{"compound": "ordered SnS0.2Se0.8", "space_group": "No. 12", "method": "PBEsol", "shear modulus (Hill average) [GPa]": 32.03, "Young's modulus (Hill average) [GPa]": 80.88, "Poisson's ratio (Hill average)": 0.263, "longitudinal speed of sound in a polycrystal [km/s]": 4.048, "transverse speed of sound in a polycrystal [km/s]": 2.297, "elastic Debye temperature [K]": 257.5}
{"compound": "ordered In0.5Ga0.25Al0.25Sb", "space_group": "No. 38", "method": "PBEsol", "shear modulus (Hill average) [GPa]": 23.92, "Young's modulus (Hill average) [GPa]": 61.35, "Poisson's ratio (Hill average)": 0.282, "Vickers hardness (empirical estimate) [GPa]": 3.613, "longitudinal speed of sound in a polycrystal [km/s]": 3.844, "transverse speed of sound in a polycrystal [km/s]": 2.118}
{"compound": "ordered Na0.5Li0.5CsS", "space_group": "No. 12", "method": "PET-OMAD-S (machine-learned potential)", "shear modulus (Hill average) [GPa]": 5.58, "Young's modulus (Hill average) [GPa]": 14.99, "Poisson's ratio (Hill average)": 0.343, "longitudinal speed of sound in a polycrystal [km/s]": 2.754, "transverse speed of sound in a polycrystal [km/s]": 1.346, "elastic Debye temperature [K]": 141.3}
{"compound": "TiNbGeC", "space_group": "P-3m1", "method": "PET-OMat-S (machine-learned potential)", "shear modulus (Hill average) [GPa]": 98.94, "Young's modulus (Hill average) [GPa]": 248.2, "elastic constant C11 [GPa]": 273.4, "elastic constant C12 [GPa]": 96.12, "elastic constant C13 [GPa]": 127.8, "elastic constant C33 [GPa]": 267.6}
{"compound": "CdZnPbO4", "space_group": "No. 74", "method": "PET-OMat-S (machine-learned potential)", "shear modulus (Hill average) [GPa]": 44.97, "Young's modulus (Hill average) [GPa]": 119.2, "Poisson's ratio (Hill average)": 0.326, "longitudinal speed of sound in a polycrystal [km/s]": 4.805, "transverse speed of sound in a polycrystal [km/s]": 2.443, "elastic Debye temperature [K]": 337.1}
{"compound": "ordered GaAs0.75P0.25", "space_group": "No. 8", "method": "r2SCAN", "shear modulus (Hill average) [GPa]": 49.03, "Young's modulus (Hill average) [GPa]": 121.1, "highest zone-centre vibration of the computed cell [cm⁻¹]": 347.9, "energy of mixing from GaAs and GaP in the P63mc structure [meV/atom]": 6.615, "Poisson's ratio (Hill average)": 0.235, "Vickers hardness (empirical estimate) [GPa]": 7.404}
{"compound": "Ti5Ir", "space_group": "No. 65", "method": "SevenNet-l3i5 (machine-learned potential)", "shear modulus (Hill average) [GPa]": 20.63, "Young's modulus (Hill average) [GPa]": 58.59, "Poisson's ratio (Hill average)": 0.420, "longitudinal speed of sound in a polycrystal [km/s]": 4.532, "transverse speed of sound in a polycrystal [km/s]": 1.682, "elastic Debye temperature [K]": 223.8}
{"compound": "ordered Cd0.25Hg0.25Zn0.5S", "space_group": "No. 160", "method": "SevenNet-0 (machine-learned potential)", "shear modulus (Hill average) [GPa]": 19.18, "Young's modulus (Hill average) [GPa]": 51.86, "elastic constant C11 [GPa]": 87.89, "elastic constant C12 [GPa]": 44.52, "elastic constant C13 [GPa]": 39.35, "elastic constant C33 [GPa]": 103.7}
{"compound": "SrZn2O3", "space_group": "No. 71", "method": "MACE-MPA-0+D3(BJ) (machine-learned potential)", "shear modulus (Hill average) [GPa]": 60.42, "Young's modulus (Hill average) [GPa]": 156.4, "Poisson's ratio (Hill average)": 0.295, "longitudinal speed of sound in a polycrystal [km/s]": 5.938, "transverse speed of sound in a polycrystal [km/s]": 3.204, "elastic Debye temperature [K]": 458.5}
{"compound": "ordered Sn0.4Ge0.6Se0.4Te0.6", "space_group": "No. 160", "method": "PET-OMat-S (machine-learned potential)", "shear modulus (Hill average) [GPa]": 16.49, "Young's modulus (Hill average) [GPa]": 41.90, "elastic constant C11 [GPa]": 67.29, "elastic constant C12 [GPa]": 19.65, "elastic constant C13 [GPa]": 19.67, "elastic constant C33 [GPa]": 34.68}
{"compound": "magnesium boron nitride", "space_group": "No. 123", "method": "PET-MAD-S 1.6 (machine-learned potential)", "shear modulus (Hill average) [GPa]": 50.18, "Young's modulus (Hill average) [GPa]": 131.9, "elastic constant C11 [GPa]": 275.6, "elastic constant C12 [GPa]": 26.24, "elastic constant C13 [GPa]": 42.76, "elastic constant C33 [GPa]": 292.9}
{"compound": "BaYNO", "space_group": "P4/mmm", "method": "PBEsol", "shear modulus (Hill average) [GPa]": 65.05, "Young's modulus (Hill average) [GPa]": 162.8, "elastic constant C11 [GPa]": 226.8, "elastic constant C12 [GPa]": 89.48, "elastic constant C13 [GPa]": 56.49, "elastic constant C33 [GPa]": 152.3}
{"compound": "InGa5AlSb7", "space_group": "R3m", "method": "PBEsol", "shear modulus (Hill average) [GPa]": 28.11, "Young's modulus (Hill average) [GPa]": 71.00, "elastic constant C11 [GPa]": 90.97, "elastic constant C12 [GPa]": 31.06, "elastic constant C13 [GPa]": 26.57, "elastic constant C33 [GPa]": 99.07}
{"compound": "ordered Cd0.4Zn0.6S0.6Se0.4", "space_group": "No. 160", "method": "Stillinger-Weber (force field)", "shear modulus (Hill average) [GPa]": 34.10, "Young's modulus (Hill average) [GPa]": 88.73, "elastic constant C11 [GPa]": 120.5, "elastic constant C12 [GPa]": 52.78, "elastic constant C13 [GPa]": 48.01, "elastic constant C33 [GPa]": 129.8}
{"compound": "CuGa3P2S2", "space_group": "No. 115", "method": "MACE-MPA-0 (machine-learned potential)", "shear modulus (Hill average) [GPa]": 33.06, "Young's modulus (Hill average) [GPa]": 86.23, "elastic constant C11 [GPa]": 134.2, "elastic constant C12 [GPa]": 33.88, "elastic constant C13 [GPa]": 58.28, "elastic constant C33 [GPa]": 93.38}
{"compound": "KPbSeI", "space_group": "No. 160", "method": "PBEsol", "shear modulus (Hill average) [GPa]": 12.80, "Young's modulus (Hill average) [GPa]": 32.88, "elastic constant C11 [GPa]": 42.89, "elastic constant C12 [GPa]": 14.52, "elastic constant C13 [GPa]": 18.76}
{"compound": "ordered Zr0.25Ti0.75S2", "space_group": "No. 1", "method": "PBEsol", "shear modulus (Hill average) [GPa]": 40.11, "Young's modulus (Hill average) [GPa]": 103.0, "highest zone-centre vibration of the computed cell [cm⁻¹]": 411.3, "energy of mixing from TiS2 and ZrS2 in the P21/c structure [meV/atom]": 13.04, "Poisson's ratio (Hill average)": 0.284, "longitudinal speed of sound in a polycrystal [km/s]": 5.906}
{"compound": "NaAgF2", "space_group": "No. 194", "method": "PET-MAD-S 1.6 (machine-learned potential)", "shear modulus (Hill average) [GPa]": 17.14, "Young's modulus (Hill average) [GPa]": 46.90, "elastic constant C11 [GPa]": 76.99, "elastic constant C12 [GPa]": 40.44, "elastic constant C13 [GPa]": 51.32, "elastic constant C33 [GPa]": 108.9}
{"compound": "Mg2Au3Sb", "space_group": "No. 164", "method": "PET-MAD-S 1.6 (machine-learned potential)", "shear modulus (Hill average) [GPa]": 11.52, "Young's modulus (Hill average) [GPa]": 32.86, "elastic constant C11 [GPa]": 118.9, "elastic constant C12 [GPa]": 64.47, "elastic constant C13 [GPa]": 62.95, "elastic constant C33 [GPa]": 73.96}
{"compound": "Ba2TaSnO6", "space_group": "No. 225", "method": "MACE-MPA-0 (machine-learned potential)", "shear modulus (Hill average) [GPa]": 62.17, "Young's modulus (Hill average) [GPa]": 151.8, "elastic constant C11 [GPa]": 178.1, "elastic constant C12 [GPa]": 47.18, "elastic constant C44 [GPa]": 60.08, "Poisson's ratio (Hill average)": 0.221}
{"compound": "Ag2CdSiS2Te2", "space_group": "Fmm2", "method": "PBEsol", "shear modulus (Hill average) [GPa]": 15.18, "Young's modulus (Hill average) [GPa]": 41.66, "highest zone-centre vibration of the computed cell [cm⁻¹]": 443.0, "Poisson's ratio (Hill average)": 0.373, "longitudinal speed of sound in a polycrystal [km/s]": 3.706, "transverse speed of sound in a polycrystal [km/s]": 1.670}
{"compound": "BaMg2Bi2O8", "space_group": "No. 148", "method": "PET-OMat-S+D3(BJ) (machine-learned potential)", "shear modulus (Hill average) [GPa]": 30.15, "Young's modulus (Hill average) [GPa]": 75.94, "elastic constant C11 [GPa]": 133.1, "elastic constant C12 [GPa]": 55.54, "elastic constant C13 [GPa]": 21.41, "elastic constant C33 [GPa]": 60.86}
{"compound": "ordered GaP0.5As0.25Sb0.25", "space_group": "No. 156", "method": "PET-OMat-S (machine-learned potential)", "shear modulus (Hill average) [GPa]": 33.71, "Young's modulus (Hill average) [GPa]": 85.01, "elastic constant C11 [GPa]": 104.5, "elastic constant C12 [GPa]": 38.24, "elastic constant C13 [GPa]": 30.45, "elastic constant C33 [GPa]": 126.7}
{"compound": "Ga2Al2N3P", "space_group": "Cmm2", "method": "PBEsol", "shear modulus (Hill average) [GPa]": 82.76, "Young's modulus (Hill average) [GPa]": 209.8, "Poisson's ratio (Hill average)": 0.268, "Vickers hardness (empirical estimate) [GPa]": 12.50, "longitudinal speed of sound in a polycrystal [km/s]": 7.819}